Calculations on an arsenic substitutional on phosphorus (As(P)) in rhombohedral KNa2Au3P2 [R-3m] (1 in 16) with GGA-PBEsol yield a substitution energy E_sub of 0.08 eV.

With optB88-vdW, we obtain for a titanium substitutional on gallium (Ti(Ga)) in wurtz-stannite AgCd2GaS4 (1 in 4) (remark: doubtful: it includes the strain energy of another functional's geometry) a substitution energy E_sub of -0.99 eV.